DFT results

At the DFT (PBEsol) level, titanium molybdenum nitride (TiMoN₂) (C2/m) ((100)-plane biaxial strain: -0.8%) shows a largest N–ligand distance in the first coordination shell of 2.162 Å and a lattice strain Δd/d0 of the (100) planes of 0.646 %.